Calculated properties

Within r2SCAN, a Zn atom (bonded to 4 O; 3.08 Å from the defect) at interstitial H (charge +1; as a hydroxyl; nearest metals Ga at 2.4 Å, Ga at 2.5 Å, Zn at 2.9 Å, Zn at 3.1 Å and Ga at 3.2 Å) in a-InGaZnO4 (low density, 5.24 g/cc) (remark: not checked against measurements; a learned potential made the glass; without the cell's charged background, about 0.2 eV higher per unit of positive charge; with the core hole its sign may differ) is found to have an initial-state Zn 1s binding-energy shift (relative to its element's mean in the defect-free film) of 0.01 eV and an initial-state Zn 1s binding-energy shift (relative to the same atom without the defect) of 0.01 eV.